Calculated properties

We ran harmonic transition-state theory on RPBE//rev-vdW-DF2 on the reaction cyclo[C(CHCH)CHCHCHCHCH]* → cyclo[C(CHC)CHCHCHCHCH]* + H* on Ru(10-15) and found that its 200 °C forward rate constant, log10(k/s⁻¹) is 9.2, its 300 °C forward rate constant, log10(k/s⁻¹) is 10.0, its 400 °C forward rate constant, log10(k/s⁻¹) is 10.6 and its log10 k$_{b}$ (s⁻¹ per site, unit coverages) at 300 °C is 5.4.